Relaxed structures from a DFT study of these cases:
- the reaction Hf* + NMe3(g) → Hf(NMe3)* at a top Hf atom (originally bonded to 6 F; already out on the surface, 6.3 Å from its lattice site) on fluorinated monoclinic HfO2(-111), with 18.3 F per nm²
- the reaction Hf(NMe3)* + 4 F* → Hf vacancy + HfF4(NMe3)(g) at a top Hf atom (originally bonded to 6 F; already out on the surface, 6.3 Å from its lattice site) on fluorinated monoclinic HfO2(-111), with 18.3 F per nm²
- the reaction Hf* + 4 F* → Hf vacancy + HfF4(g) at a top Hf atom (originally bonded to 6 F; already out on the surface, 6.3 Å from its lattice site) on fluorinated monoclinic HfO2(-111), with 18.3 F per nm²
- the reaction Hf* + 4 F* + NMe3(g) → Hf vacancy + HfF4(NMe3)(g) at a top Hf atom (originally bonded to 6 F; already out on the surface, 6.3 Å from its lattice site) on fluorinated monoclinic HfO2(-111), with 18.3 F per nm²
- a top Hf atom (originally bonded to 6 F; already out on the surface, 6.3 Å from its lattice site) carrying 1 NMe3 on fluorinated monoclinic HfO2(-111), with 18.3 F per nm²

They can include metastable forms and reference structures, such as a clean host or a free molecule. Learned potentials proposed many of the starting structures, and made any amorphous part.

A slab (C3F48H9Hf36NO48), relaxed in r2SCAN+rVV10 with the first 48 atoms held:
145
Lattice="11.8704 0 0 -4.9449 11.0328 0 0 0 30" pbc="T T F"
F 9.338 1.95 6.002
F 3.736 5.632 6
F -1.868 9.308 6
F 6.496 1.331 6.55
F 0.893 5.012 6.549
F 7.156 8.689 6.55
F 2.478 2.904 6.79
F 8.741 6.584 6.793
F 3.136 10.257 6.793
F -0.059 2.375 6.91
F 6.208 6.051 6.912
F 0.603 9.726 6.913
F 7.902 3.656 7.112
F 2.297 7.333 7.113
F -3.308 11.009 7.113
F 10.588 0.273 7.436
F 4.982 3.952 7.436
F -0.624 7.63 7.437
O 4.238 0.622 7.831
Hf 9.644 2.478 7.787
O -1.368 4.301 7.831
Hf 4.039 6.155 7.787
O 4.898 7.978 7.832
Hf -1.566 9.832 7.787
Hf 6.326 0.195 8.047
Hf 0.721 3.875 8.045
Hf 6.986 7.552 8.046
Hf 3.796 2.488 8.232
Hf -1.809 6.166 8.234
Hf 4.457 9.844 8.233
F 8.348 0.873 8.5
F 2.743 4.551 8.499
F -2.862 8.229 8.502
Hf 0.484 0.349 8.714
Hf 6.749 4.027 8.713
Hf 1.143 7.705 8.713
F 1.806 2.053 8.871
O 5.873 2.157 8.941
F 8.072 5.729 8.873
O 0.267 5.835 8.941
F 2.467 9.407 8.875
O 6.533 9.512 8.942
O -0.677 2.062 9.205
O 5.588 5.74 9.205
O -0.017 9.419 9.206
O 8.494 3.226 9.455
O 2.889 6.904 9.455
O -2.716 10.583 9.456
O 3.789 2.908 10.183
O -1.787 6.576 10.18
O 4.491 10.308 10.151
O 6.583 0.195 10.467
O 1.014 3.873 10.529
O 7.271 7.559 10.487
O 0.212 0.257 10.8
O 6.474 3.949 10.811
O 0.883 7.615 10.822
Hf 5.466 1.999 11.107
Hf -0.095 5.663 11.144
Hf 6.16 9.316 11.075
Hf -0.266 2.312 11.249
O 4.854 7.778 11.198
O 4.197 0.414 11.294
O -1.383 4.091 11.277
Hf 5.972 6.001 11.296
Hf 0.369 9.669 11.284
Hf 8.542 3.514 11.515
Hf 2.932 7.137 11.502
Hf -2.682 10.851 11.505
O 9.67 1.695 11.626
O 4.032 5.358 11.555
O -1.577 9.056 11.557
Hf 8.355 0.132 11.672
Hf -2.822 7.452 11.741
Hf 2.777 3.773 11.814
O 1.746 1.828 12.048
O 8.004 5.541 12.003
O 2.443 9.229 11.979
O 7.232 1.912 12.254
O -3.959 9.271 12.307
O 1.654 5.6 12.368
O 5.054 10.143 12.602
O 4.455 2.813 12.688
O -1.128 6.557 12.672
F -0.194 2.702 13.308
O 5.978 6.401 13.347
O 0.463 9.951 13.344
O 8.713 3.681 13.602
O 3.291 7.412 13.595
O -2.331 10.957 13.724
O -3.244 7.319 13.841
O 8.051 0.057 13.86
O 2.384 3.633 13.942
O 0.154 0.116 14.071
Hf 7.638 5.384 14.109
Hf 2.21 9.158 14.056
Hf 1.416 1.717 14.225
F 0.855 7.489 14.334
Hf 7.687 2.125 14.417
O 6.412 3.749 14.441
F -0.005 5.167 14.548
F 6.214 8.773 14.471
Hf -3.551 9.334 14.451
Hf 5.196 10.769 14.504
F 5.638 1.301 14.619
Hf 2.019 5.616 14.697
Hf -1.269 6.851 14.746
F 9.757 1.663 14.822
Hf 4.476 3.32 14.774
O 4.08 5.253 14.892
O -1.569 8.872 14.93
Hf 4.879 7.08 15.04
Hf -0.631 10.658 15.006
F 3.262 1.604 15.297
F 3.966 9.214 15.263
F 9.229 5.505 15.466
F 6.542 6.019 15.749
F 1.234 9.827 15.706
F 0.631 2.23 15.877
F 2.906 7.116 15.965
F 7.921 8.173 16.172
F -3.568 10.468 16.224
F 7.659 1.929 16.308
F 1.82 4.753 16.363
F -0.463 6.875 16.48
F 5.758 10.573 16.47
F 4.802 3.105 16.638
F 5.487 7.951 16.812
F -0.81 10.774 16.887
H 1.822 1.262 17.655
H -0.524 1.61 17.741
Hf 6.989 9.319 17.716
H 2.614 0.082 18.72
C 1.832 0.835 18.651
C -0.552 1.236 18.761
F -3.5 8.556 18.755
N 0.513 0.216 18.95
H 10.348 0.79 18.974
F 5.627 9.169 19.026
H 2.024 1.632 19.374
H -0.378 2.069 19.448
C -4.417 10.864 20.389
H -3.636 10.126 20.556
H 6.491 10.448 20.67
H 0.735 0.723 20.986

A slab (C3F48H9Hf36NO48), relaxed in r2SCAN+rVV10 with the first 48 atoms held:
145
Lattice="11.8704 0 0 -4.9449 11.0328 0 0 0 30" pbc="T T F"
F 9.338 1.95 6.002
F 3.736 5.632 6
F -1.868 9.308 6
F 6.496 1.331 6.55
F 0.893 5.012 6.549
F 7.156 8.689 6.55
F 2.478 2.904 6.79
F 8.741 6.584 6.793
F 3.136 10.257 6.793
F -0.059 2.375 6.91
F 6.208 6.051 6.912
F 0.603 9.726 6.913
F 7.902 3.656 7.112
F 2.297 7.333 7.113
F -3.308 11.009 7.113
F 10.588 0.273 7.436
F 4.982 3.952 7.436
F -0.624 7.63 7.437
O 4.238 0.622 7.831
Hf 9.644 2.478 7.787
O -1.368 4.301 7.831
Hf 4.039 6.155 7.787
O 4.898 7.978 7.832
Hf -1.566 9.832 7.787
Hf 6.326 0.195 8.047
Hf 0.721 3.875 8.045
Hf 6.986 7.552 8.046
Hf 3.796 2.488 8.232
Hf -1.809 6.166 8.234
Hf 4.457 9.844 8.233
F 8.348 0.873 8.5
F 2.743 4.551 8.499
F -2.862 8.229 8.502
Hf 0.484 0.349 8.714
Hf 6.749 4.027 8.713
Hf 1.143 7.705 8.713
F 1.806 2.053 8.871
O 5.873 2.157 8.941
F 8.072 5.729 8.873
O 0.267 5.835 8.941
F 2.467 9.407 8.875
O 6.533 9.512 8.942
O -0.677 2.062 9.205
O 5.588 5.74 9.205
O -0.017 9.419 9.206
O 8.494 3.226 9.455
O 2.889 6.904 9.455
O -2.716 10.583 9.456
O 3.786 2.895 10.178
O -1.814 6.574 10.175
O 4.481 10.275 10.174
O 6.597 0.197 10.465
O 0.966 3.811 10.467
O 7.286 7.558 10.508
O 0.226 0.26 10.809
O 6.486 3.932 10.806
O 0.854 7.636 10.808
Hf 5.497 1.968 11.048
Hf -0.098 5.642 11.084
Hf 6.163 9.315 11.095
Hf -0.298 2.291 11.248
O 4.891 7.765 11.24
O 4.199 0.432 11.277
O -1.387 4.069 11.339
Hf 5.965 5.981 11.302
Hf 0.366 9.669 11.316
Hf 8.529 3.493 11.53
O 4.036 5.348 11.511
Hf 2.914 7.132 11.512
Hf -2.669 10.837 11.512
O 9.626 1.687 11.573
O -1.584 9.042 11.569
Hf 8.354 0.102 11.718
Hf 2.721 3.833 11.759
Hf -2.857 7.457 11.751
O 7.998 5.532 12.045
O 2.414 9.222 11.983
O 1.738 1.837 12.103
O 1.656 5.589 12.12
O 7.207 1.889 12.299
O -3.969 9.286 12.363
O 4.516 2.921 12.619
O -1.179 6.501 12.633
O 5.137 10.223 12.638
F -0.279 2.434 13.355
O 5.874 6.1 13.393
O 0.445 10.026 13.372
O 3.429 7.488 13.536
O 8.683 3.622 13.638
O -2.274 10.981 13.648
O 2.421 3.649 13.889
O -3.237 7.299 13.883
O 3.108 11.022 13.891
F 0.795 7.491 14.004
Hf 2.154 9.061 14.073
Hf 1.457 1.656 14.195
Hf 7.664 5.362 14.158
F 0.092 4.975 14.274
O 0.208 0.05 14.448
F 6.112 8.621 14.428
Hf 7.71 2.038 14.469
Hf 4.526 3.256 14.523
F 5.6 1.318 14.573
Hf -1.118 6.768 14.596
Hf -3.504 9.313 14.558
Hf 5.175 10.59 14.611
O 6.452 3.698 14.707
F 9.744 1.514 14.963
Hf 4.727 6.888 15.011
O -1.482 8.715 14.997
Hf -0.665 10.593 15.134
F 3.331 1.784 15.337
O 3.971 5.024 15.289
F 9.393 5.481 15.432
F 3.807 9.161 15.367
Hf 1.781 5.029 15.496
F 0.92 2.877 15.714
F 6.636 6.146 15.731
F 1.104 9.54 15.742
F 2.59 6.924 15.807
F -2.652 10.66 15.985
F 0.147 6.294 16.194
F 7.581 1.75 16.35
F 7.724 8.626 16.296
F 5.71 10.223 16.557
F 5.073 7.683 16.821
F 4.694 0.244 16.858
F 2.04 4.506 17.269
H 11.235 1.313 17.484
H 9.043 0.442 17.946
Hf 6.422 8.895 18.159
C -0.345 1.184 18.525
F 7.158 7.167 18.489
H 0.719 0.962 18.582
F -3.813 9.667 18.786
C 9.317 0.358 18.997
N 10.759 0.077 19.128
H -0.548 2.122 19.055
F 5.044 8.543 19.435
H 9.064 1.305 19.488
H 3.804 10.584 19.455
C 11.094 0.013 20.566
H -4.655 10.864 20.678
H 5.588 10.236 21.028
H 10.834 0.959 21.055

A slab (C3F48H9Hf36NO48), relaxed in r2SCAN+rVV10 with the first 48 atoms held:
145
Lattice="11.8704 0 0 -4.9449 11.0328 0 0 0 30" pbc="T T F"
F 9.338 1.95 6.002
F 3.736 5.632 6
F -1.868 9.308 6
F 6.496 1.331 6.55
F 0.893 5.012 6.549
F 7.156 8.689 6.55
F 2.478 2.904 6.79
F 8.741 6.584 6.793
F 3.136 10.257 6.793
F -0.059 2.375 6.91
F 6.208 6.051 6.912
F 0.603 9.726 6.913
F 7.902 3.656 7.112
F 2.297 7.333 7.113
F -3.308 11.009 7.113
F 10.588 0.273 7.436
F 4.982 3.952 7.436
F -0.624 7.63 7.437
O 4.238 0.622 7.831
Hf 9.644 2.478 7.787
O -1.368 4.301 7.831
Hf 4.039 6.155 7.787
O 4.898 7.978 7.832
Hf -1.566 9.832 7.787
Hf 6.326 0.195 8.047
Hf 0.721 3.875 8.045
Hf 6.986 7.552 8.046
Hf 3.796 2.488 8.232
Hf -1.809 6.166 8.234
Hf 4.457 9.844 8.233
F 8.348 0.873 8.5
F 2.743 4.551 8.499
F -2.862 8.229 8.502
Hf 0.484 0.349 8.714
Hf 6.749 4.027 8.713
Hf 1.143 7.705 8.713
F 1.806 2.053 8.871
O 5.873 2.157 8.941
F 8.072 5.729 8.873
O 0.267 5.835 8.941
F 2.467 9.407 8.875
O 6.533 9.512 8.942
O -0.677 2.062 9.205
O 5.588 5.74 9.205
O -0.017 9.419 9.206
O 8.494 3.226 9.455
O 2.889 6.904 9.455
O -2.716 10.583 9.456
O 3.787 2.895 10.177
O -1.814 6.576 10.174
O 4.481 10.278 10.175
O 6.599 0.196 10.466
O 0.966 3.81 10.466
O 7.286 7.562 10.508
O 0.226 0.261 10.81
O 6.486 3.932 10.807
O 0.854 7.637 10.807
Hf 5.5 1.966 11.047
Hf -0.099 5.641 11.082
Hf 6.159 9.319 11.101
Hf -0.297 2.291 11.249
O 4.889 7.766 11.236
O 4.2 0.432 11.277
O -1.388 4.07 11.336
Hf 5.965 5.984 11.298
Hf 0.367 9.67 11.316
Hf 8.53 3.493 11.529
O 4.038 5.348 11.513
Hf 2.913 7.131 11.509
Hf -2.669 10.837 11.514
O 9.629 1.687 11.578
O -1.583 9.043 11.568
Hf 8.358 0.1 11.725
Hf 2.722 3.832 11.757
Hf -2.858 7.461 11.75
O 7.998 5.536 12.041
O 2.415 9.222 11.986
O 1.74 1.837 12.106
O 1.655 5.588 12.116
O 7.209 1.887 12.299
O -3.968 9.287 12.367
O 4.517 2.917 12.617
O -1.181 6.501 12.631
O 5.132 10.216 12.647
F -0.27 2.45 13.355
O 5.879 6.116 13.392
O 0.448 10.025 13.372
O 3.425 7.476 13.531
O 8.682 3.629 13.634
O -2.273 10.979 13.649
O 2.428 3.655 13.886
O -3.236 7.302 13.886
O 3.104 11.021 13.906
F 0.795 7.492 14.005
Hf 2.159 9.059 14.074
Hf 1.457 1.658 14.2
Hf 7.667 5.366 14.152
F 0.096 4.981 14.271
O 0.209 0.056 14.442
Hf 7.708 2.044 14.47
Hf 4.524 3.256 14.518
F 6.136 8.635 14.454
F 5.6 1.32 14.581
Hf -1.117 6.768 14.592
Hf -3.514 9.316 14.569
Hf 5.171 10.611 14.631
O 6.448 3.706 14.695
F 9.744 1.54 14.931
Hf 4.73 6.892 15
O -1.483 8.712 15.005
Hf -0.665 10.589 15.127
F 3.332 1.784 15.338
O 3.976 5.029 15.286
F 9.394 5.484 15.435
F 3.831 9.13 15.35
Hf 1.785 5.031 15.492
F 0.936 2.9 15.714
F 6.644 6.142 15.731
F 1.108 9.539 15.741
F 2.591 6.927 15.808
F -2.648 10.654 15.98
F 0.144 6.291 16.197
F 7.729 8.622 16.333
F 7.586 1.784 16.351
F 5.665 10.301 16.564
F 5.095 7.652 16.831
F 4.679 0.226 16.863
F 2.057 4.534 17.275
Hf 6.387 8.91 18.141
F -4.262 10.374 18.354
F 7.142 7.179 18.503
F 4.646 9.291 18.852
H -3.091 9.517 20.276
H -3.384 7.766 20.379
H 0.031 0.022 20.547
N 6.762 8.964 20.479
H 6.262 6.939 20.738
C -3.677 8.74 20.763
H 5.309 10.445 20.818
H 4.91 8.079 20.93
C 6.364 10.278 21.024
C 5.965 7.908 21.133
H -3.501 8.775 21.844
H 6.534 10.3 22.106
H 6.135 7.927 22.216

A molecule (C3F4H9HfN), relaxed in r2SCAN+rVV10:
18
C3F4H9HfN
Hf 1.397 0.178 -1.525
F -0.036 1.171 -2.31
F 2.68 0.34 -2.928
F 1.235 -1.726 -1.483
F 2.383 1.012 -0.115
N -0.228 -0.029 0.249
C 0.347 -0.82 1.351
C -1.432 -0.705 -0.266
C -0.59 1.312 0.743
H -0.378 -0.924 2.167
H 0.615 -1.809 0.982
H 1.238 -0.32 1.726
H -2.182 -0.809 0.528
H -1.853 -0.118 -1.081
H -1.161 -1.693 -0.633
H -1.329 1.237 1.549
H -1.01 1.895 -0.075
H 0.303 1.809 1.121
